[LDA] 1T-tantalum ditelluride [P-3m1, trigonal]: bulk modulus K = 56 GPa
[PBEsol] Au5Bi2In2 [P-3m1, trigonal]: enthalpy of formation = -0.05 eV atom⁻¹
[PBEsol+U] CuHgScTe3 [Cm, monoclinic]: computed minimum direct energy gap = 0.968 eV
[r2SCAN] Na2ZnGeTe4 [I-4]: conduction-band effective mass = 1.10 mₑ
[HSE06] Na2MnS2 [Ibam] (remark: not the ground state): computed bandgap energy = 2.56 eV
[r2SCAN] BaO6PbScTi [F-43m, cubic]: degree of spin polarisation around E_F = -89.06 %, maximum local spin moment = 0.181 μ_B
[PBEsol] ordered Cd0.4Zn0.6Se0.6Te0.4 [Cm, monoclinic]: hole effective mass (harmonic mean over directions) = 0.171 mₑ
[HSE06] Al2Ga2NP3 [P3m1, trigonal], [0001] axis strained uniaxially by +3%: computed bandgap energy = 0.63 eV
[HSE06+D3] C20H13Br2N [P-1, triclinic] (remark: doubtful: two programs disagree under rVV10): hole effective mass (harmonic mean over directions) = 9.038 mₑ
[MACE-MPA-0+D3(BJ) (machine-learned potential)] C18H8N4O2 [C2/m], at 4 GPa (remark: without LO-TO splitting): highest Γ-point phonon frequency = 3280 cm^-1
[rev-vdW-DF2] O11Sc2Si4 [P-1, triclinic], 3 GPa: conduction-band effective mass = 1.23 mₑ
[r2SCAN] Ta3Au [Cmmm], at 8 GPa: aggregate shear-wave velocity V_S = 1.942 km s⁻¹, Debye temperature derived from elastic moduli = 253.2 K
[TM] FeSb2Ta6 [P-62m, hexagonal]: computed bandgap energy = 0.00 eV
[HSE06] Ba2FePbS6 [P4/mmm, tetragonal]: maximum local spin moment = 3.550 μ_B
[PBEsol] ordered Sr1.5Ca0.5Au3Ag [F222, orthorhombic], 0.5 GPa: DOS near E_F (about ±0.4 eV) = 0.348 states/eV per atom
[HSE06] Hg2Zn5Se2Te5 [R3m] (remark: doubtful: it includes the strain energy of another functional's geometry): enthalpy of formation = -0.53 eV atom⁻¹